Simulation summary

Formula, System, Functional, Remark, Atomic charge of La from Bader analysis [e], Summed ligand Bader charge [e], "Δz(La), outward positive [Å]", Shortest La–surface bond length [Å], Number of bonds still linking the La atom to the surface
adsorbate-free hexagonal La2O3(0001) surface, "top La atom (originally bonded to 6 O) carrying 3 Cl and 1 py (the surface has 3 H on its O atoms; py = pyridine), 1.20 nm² surface cell", r2SCAN+rVV10, a state may be metastable, 2.12, -2.35, 0.73, 2.28, 3
LaF3(0001), "top La atom (originally bonded to 9 F) carrying 2 dmae (the surface has 2 F fewer; dmae = 2-dimethylaminoethoxide), 1.33 nm² cell", r2SCAN+rVV10, a state may be metastable; crowded by its periodic images, 2.36, -1.39, 0.01, 2.43, 7